Calculated properties

| Compound | Symmetry | Method | Average volume of strontium atoms by Bader partitioning [Å^3] | Average volume of gold atoms by Bader partitioning [Å^3] | Average volume of indium atoms by Bader partitioning [Å^3] |
|---|---|---|---|---|---|
| Sr2Au2In3 | C2/m | r²SCAN | 20.4 | 30.5 | 27.7 |